Computed values

crystal, symmetry, system, theory, result, measured
HfVW2Si4, Pmm2, -, GGA-PBEsol, density of states within about 0.2 eV of the Fermi level 0.548 states/eV per atom, -
W3Ni2Al4, C222, at 7.5 GPa, GGA-PBEsol, volume 13.6 Å³/atom, -
A-lanthanum oxide, -, under biaxial strain of -2% in the (0001) plane, GGA-PBEsol, lattice constant a 3.827 Å; lattice constant c 6.191 Å; density 6.892 g/cm³; mean distance to the nearest neighbour 2.388 Å; shortest distance from La to its first shell of neighbours 2.315 Å; longest distance from La to its first shell of neighbours 2.683 Å, "unstrained La2O3 (P-3m1): density 6.51 g/cm³ (approximate); unstrained La2O3 (hexagonal, P-3m1): a = 3.937, c = 6.13 Å"
Ag2Cu3NiSn2, "Pm, no. 6", "ε_[010] = -3%, uniaxial", PET-OMat-S (machine-learned potential), volume 15.9 Å³/atom, -